At the PBE+U level, CsBa₂Co₂F₉ (space group R3m) shows a largest spin moment on one atom of 2.780 μB.